First-principles data

| Compound | Space group | System | Functional | Result |
|---|---|---|---|---|
| CuSb | P21/m | pressurized to 4 GPa | DFT-PBEsol | near-Fermi-level density of states (DOS, window half-width ≈ 0.2 eV) 0.389 states/eV per atom; mean magnitude of the group velocity on the Fermi surface 9.948 10⁵ m/s |
| SrCuF4 | I41/a | - | DFT-r2SCAN | largest atomic spin magnetic moment 0.758 Bohr magnetons |
| Cu2Se4ZnZr | I-42m | - | DFT-r2SCAN | atomic volume 23 A^3/atom |
| Hf5Mn4Fe | P4/mmm | - | DFT (LDA) | near-Fermi-level density of states (DOS, window half-width ≈ 0.2 eV) 1.093 states/eV per atom; largest atomic spin magnetic moment 0.002 Bohr magnetons; spin polarization near E_F -39.44 % |